Simulation summary

* GaAlSb2 (I-42d), Si on Al's site, in the growth that favours it most: r²SCAN+rVV10 with HSE06 band edges formation energy (charge +1, Fermi level at VBM) 0.18 eV, formation energy (charge 0, Fermi level at VBM) 1.57 eV, formation energy (charge -1, Fermi level at VBM) 2.70 eV, formation energy (charge -2, Fermi level at VBM) 4.63 eV
* (100) CuBiO3 surface (Pnma), terminated by Bi over 2 O, from the bulk band edges: HSE06 E_vac − E_VBM 4.56 eV
* m-HfO2, Lu(Hf)–In(Hf) complex: HSE06 (remark: the host may rearrange around In_Hf–Lu_Hf(0)) E_b (energy cost of separating the pair) for In(Hf)⁰ + Lu(Hf)⁰ -> (In(Hf)-Lu(Hf))⁰ 1.31 eV
* Ga1.917Co0.083O3 (C2/m), disordered solid solution: r2SCAN mixing energy 2.0 meV per atom, regular solution parameter Ω 0.123 eV per shared site, net spin moment m_s 0.00 Bohr magnetons per atom, density ρ 5.93 g cm⁻³, volume in excess of the Vegard's law prediction -0.2 %
* Al2Ag2TeS3 (C2), Ni(Al) center: r²SCAN with HSE06 band edges (remark: further charges may be stable) (0/−1) CTL above the VBM 1.05 eV, (0/−1) CTL below the CBM 1.55 eV
* Bi2P4O13 (C2/c), V(O) center, 8f (0.11, 0.49, 0.39), growth conditions giving the lowest defect formation energy: r²SCAN with HSE06 band edges formation energy (charge +2, Fermi level at VBM) -4.92 eV, formation energy (charge +1, Fermi level at VBM) -1.02 eV, formation energy (charge 0, Fermi level at VBM) 1.08 eV, formation energy (charge -1, Fermi level at VBM) 6.02 eV, formation energy (charge -2, Fermi level at VBM) 12.09 eV
* zircon-type VScO4 (I41/amd), Vac(V) center: r²SCAN with HSE06 band edges (remark: further charges may be stable) (+3/+2) CTL above the VBM 0.78 eV, (+3/+2) CTL below the CBM 3.39 eV, (+2/+1) CTL above the VBM 1.83 eV, (+2/+1) CTL below the CBM 2.34 eV, (+1/−1) CTL above the VBM 2.47 eV, (+1/−1) CTL below the CBM 1.69 eV
* ScAgP2S6 (P-31c), N(S) center: r²SCAN+rVV10 with HSE06 band edges (remark: further charges may be stable) unpaired electron count at charge 0 1, unpaired electron count at charge -1 0.00